DFT results

HSE06 on r2SCAN geometries predicts that a Ga atom (bonded to 4 O; 2.88 Å from the defect) at interstitial H (charge -1; as H on metal; nearest metals Ga at 1.6 Å, Ga at 1.9 Å, Ga at 2.8 Å, Ga at 2.9 Å and Ga at 2.9 Å) in amorphous Ga2O3 (remark: such values missed their lab check; a learned potential made the glass; usually not the lowest form at this charge) has a C_Q (e²qQ/h) of ⁷¹Ga of 14.0 MHz. HSE06 on r2SCAN geometries predicts that a Ga atom (bonded to 4 O at 1.80 to 1.89 Å) in a-InGaZnO4 model prepared by cooling at 3 K/ps (no defects, quench #2) (remark: such values missed their lab check; a learned potential made the glass) has a C_Q (e²qQ/h) of ⁷¹Ga of 19.8 MHz.